Computed values

formula & case & functional & remark & result \\
\hline
amorphous Ti35Si22N43 & without spin, neighbours within 0.45 Å of the summed covalent radii & DFT-r2SCAN & a learned potential made the glass & mean N-Si coordination number (Si around central N) 1.03; mean N-Ti coordination number (Ti around central N) 3.28; mean Si-N coordination number (N around central Si) 1.99; mean number of Si neighbours of Si 1.21; mean Si-Ti coordination number (Ti around central Si) 4.06; mean Ti-N coordination number (N around central Ti) 4.10 \\
amorphous form of W$_{39}$Si$_{23}$N$_{38}$ & without spin polarization, covalent radii sum plus 0.45 Å tolerance for neighbours & DFT-r2SCAN & a learned potential made the glass & mean N-Si coordination number (Si around central N) 1.37; mean N-W coordination number (W around central N) 2.60; mean Si-N coordination number (N around central Si) 2.27; mean number of Si neighbours of Si 0.36; mean Si-W coordination number (W around central Si) 4.19; mean W-N coordination number (N around central W) 2.60 \\